Formula & Theory & Remark & Result \\
\hline
surface reaction RuH$_{2}$(ads) + H(ads) → RuH(ads) + H$_{2}$(ads) on Ru(0001) & harmonic transition-state theory on RPBE//rev-vdW-DF2 & - & base-10 logarithm of the per-site forward rate constant in s⁻¹ at 200 °C and unit coverages 4.4; base-10 logarithm of the per-site forward rate constant in s⁻¹ at 300 °C and unit coverages 6.2; base-10 logarithm of the per-site forward rate constant in s⁻¹ at 400 °C and unit coverages 7.5; log10(k$_{rev}$/s⁻¹) at 300 °C, per site at unit coverages 10.3 \\
O-transfer step from adsorbed CH$_{3}$CO to the Mo(321) surface, CH$_{3}$CO* → CH$_{3}$C* + O* & harmonic transition-state theory on r²SCAN+rVV10//rev-vdW-DF2 & the same calculation in rev-vdW-DF2 missed its lab check on barriers & log10(k$_{1}$/s⁻¹), forward step, T = 200 °C 10.0; log10(k$_{1}$/s⁻¹), forward step, T = 300 °C 10.5; log10(k$_{1}$/s⁻¹), forward step, T = 400 °C 10.9; log10(k$_{rev}$/s⁻¹) at 300 °C, per site at unit coverages -3.7 \\